DFT results

monoclinic TiZr2HfSO7 [C2, No. 5] was studied in MACE-MPA-0+D3(BJ) (machine-learned potential) (remark: doubtful: the cell and its end members may not have kept one structure), where its energy of mixing from HfZr2TiO8 and HfZr2TiS8 in the C222 structure equals 106.0 meV/atom.
Within PBE, the (100) surface of NaPd3 [I4/mmm] (7.9 Å film) (remark: doubtful) is found to have a density of states within about 0.2 eV of the Fermi level of 0.884 states/eV per atom.